r²SCAN+D3(BJ)-ATM gives Bi2Ga2Pt4Zr3Hf in C2 an electron effective mass m* of 0.79 m_e.

PET-OMat-S+D3(BJ) (machine-learned potential) predicts that HgZn5Se6 in P1 (remark: doubtful: the cell and its end members may not have kept one structure) has a mixing energy relative to HgSe and ZnSe in the P3221 structure of 19.79 meV/atom.

GGA-PBEsol predicts that a neutral Sc vacancy (site 3 of 5) in AlSc5YN7 in Cm (42-site supercell, all Δμ = 0 relative to the elemental phases) has a ΔEf of 9.50 eV.

DFT-LDA predicts that HfZrTa4Al2C8 in P1 has an electronic DOS in a window of about ±0.4 eV centered on the Fermi energy of 0.192 states/eV per atom.

r²SCAN predicts that a neutral As vacancy (next to 4 In) in In5AlN4As2 in P3m1 (36-atom cell) has an avg. 1NN radial relaxation around the defect (+ outward, − inward) of -0.350 Å and a maximum displacement of a host atom from its unrelaxed position of 0.399 Å.

HSE gives Ni4Pd (110) in I4/m (4.0 Å slab) a magnetic moment of 0.81 μ_B/atom.

r²SCAN gives the neutral O interstitial in Al2NiTi in P3m1 (36-site supercell, all Δμ = 0 relative to the elemental phases) a ΔEf of -3.19 eV.

MACE-MPA-0 (machine-learned potential) predicts that SnFe2U2 (100) in P4/mbm (7.2 Å slab) has an E_surf of 1.45 J/m2.

HSE gives NbHf2VC4 (010) in C2/m (4.7 Å slab) a calculated band gap of 0.00 eV.

r²SCAN gives Sr5N2Se2 in C2/m an electron effective mass m* of 0.28 m_e.

r²SCAN gives CoFeVTi in F-43m an electronic DOS in a window of about ±0.2 eV centered on the Fermi energy of 0.758 states/eV per atom, an average Fermi velocity of 2.725 10⁵ m/s, an electron spin polarization in an energy window around EF of 62.42 % and a largest atomic spin magnetic moment of 1.613 μ_B.

WC gives a neutral In vacancy in In2PAs in P3m1 (36-atom cell) an electronic DOS in a window of about ±0.4 eV centered on the Fermi energy of 0.448 states/eV per atom.

HSE gives ZnHg3Te4 (100) in I-42m (9.6 Å slab) a calculated band gap of 1.80 eV.

MACE-MPA-0 (machine-learned potential) predicts that AlFe3Ge (10-11) in R-3m (12.6 Å slab) has an E_surf of 1.64 J/m2.

GGA-PBEsol gives Ga2AsSb (100) in P21 (11.4 Å slab) an E_surf of 0.44 J/m2.

Measurements on undoped PtS2 (P-3m1) find a band gap of 0.95 eV (layer-type structure). GW (G0W0@r²SCAN) predicts that Re replacing Pt in 1T-PtS2 (1 of 9 replaced) has a calculated widest DOS gap near the Fermi level EF of 0.973 eV and a calculated HOMO-LUMO energy gap ΔEHL of 0.973 eV.